First-principles data

[PET-MAD-S 1.6 (machine-learned potential)] cubic BaIrGe [P213, No. 198]: Hill shear modulus = 23.51 GPa, VRH Young's modulus = 64.17 GPa, elastic modulus C11 = 105.1 GPa, elastic modulus C12 = 66.10 GPa, elastic modulus C44 = 26.62 GPa, νH = 0.365
[PBEsol] Sr2FeNbO6 [P21/c] (remark: not the ground state): Hill shear modulus = 58.03 GPa, VRH Young's modulus = 154.2 GPa, largest atomic spin magnetic moment = 3.835 μB, νH = 0.329, longitudinal sound velocity vl (polycrystalline) = 6.343 km s⁻¹, vt (polycrystal) = 3.203 km s⁻¹
[SevenNet-l3i5 (machine-learned potential)] orthorhombic Ba3LaSr4Zn2 [Amm2, No. 38]: Hill shear modulus = 8.09 GPa, VRH Young's modulus = 20.25 GPa, maximum zone-centre vibrational frequency of the computational cell = 113.2 cm^-1, ΔE_mix vs. I4/mmm Ba2Sr2Zn and I4/mmm La2Sr2Zn = 17.06 meV atom⁻¹, νH = 0.252, longitudinal sound velocity vl (polycrystalline) = 2.569 km s⁻¹
[PET-MAD-S 1.6 (machine-learned potential)] Ga5PSb4 [Imm2]: Hill shear modulus = 33.51 GPa, VRH Young's modulus = 82.99 GPa, νH = 0.238, Vickers hardness HV from an empirical formula = 5.059 GPa, longitudinal sound velocity vl (polycrystalline) = 4.275 km s⁻¹, vt (polycrystal) = 2.506 km s⁻¹
[PET-OMAD-S (machine-learned potential)] tetragonal LaTa2Ru3 [P4/mmm, No. 123]: Hill shear modulus = 60.02 GPa, VRH Young's modulus = 161.1 GPa, elastic modulus C11 = 316.5 GPa, elastic modulus C12 = 114.3 GPa, elastic modulus C13 = 93.76 GPa, elastic modulus C33 = 292.8 GPa
[MACE-MPA-0 (machine-learned potential)] orthorhombic BaZn2Ge2O7 [Cmcm, No. 63]: Hill shear modulus = 25.34 GPa, VRH Young's modulus = 68.84 GPa, maximum zone-centre vibrational frequency of the computational cell = 755.4 cm^-1, νH = 0.358, longitudinal sound velocity vl (polycrystalline) = 4.988 km s⁻¹, vt (polycrystal) = 2.344 km s⁻¹
[MACE-MPA-0 (machine-learned potential)] cubic Mn3V3Si2 [Pn-3m, No. 224]: Hill shear modulus = 36.54 GPa, VRH Young's modulus = 102.5 GPa, maximum zone-centre vibrational frequency of the computational cell = 330.8 cm^-1, νH = 0.402, longitudinal sound velocity vl (polycrystalline) = 5.811 km s⁻¹, vt (polycrystal) = 2.349 km s⁻¹
[PBEsol] trigonal CsCrVCl6 [P312, No. 149]: Hill shear modulus = 9.34 GPa, VRH Young's modulus = 24.49 GPa, elastic modulus C11 = 44.39 GPa, elastic modulus C12 = 18.34 GPa, elastic modulus C13 = 12.09 GPa, elastic modulus C33 = 27.85 GPa
[PET-OMat-S (machine-learned potential)] tetragonal BaFeCoP2 [I-4m2, No. 119]: Hill shear modulus = 58.94 GPa, VRH Young's modulus = 143.6 GPa, elastic modulus C11 = 175.7 GPa, elastic modulus C12 = 42.49 GPa, elastic modulus C13 = 48.60 GPa, elastic modulus C33 = 136.2 GPa
[PET-OMAD-S (machine-learned potential)] rhombohedral YPt2Pd3 [R-3m, No. 166]: Hill shear modulus = 63.55 GPa, VRH Young's modulus = 170.1 GPa, elastic modulus C11 = 282.9 GPa, elastic modulus C12 = 133.8 GPa, elastic modulus C13 = 117.3 GPa, elastic modulus C33 = 275.6 GPa
[MACE-MPA-0 (machine-learned potential)] cubic ZrAuGa [F-43m, No. 216]: Hill shear modulus = 34.25 GPa, VRH Young's modulus = 93.11 GPa, elastic modulus C11 = 150.7 GPa, elastic modulus C12 = 90.20 GPa, elastic modulus C44 = 37.20 GPa, νH = 0.359
[PET-OMat-S (machine-learned potential)] cubic V2Al3 [P4132, No. 213]: Hill shear modulus = 63.50 GPa, VRH Young's modulus = 163.3 GPa, elastic modulus C11 = 206.6 GPa, elastic modulus C12 = 86.94 GPa, elastic modulus C44 = 66.09 GPa, νH = 0.285